Simulation summary

At the r2SCAN level, Na replacing Sr (NaSr) in tetragonal SrTiO3 (charge -1, atom: Sr with 12 O at 2.65 to 2.88 Å, 3.9 Å from the defect) shows a ground-state q_Bader(Sr) of 1.63 e and a defect-induced change in the Bader charge on strontium of 0.00 e.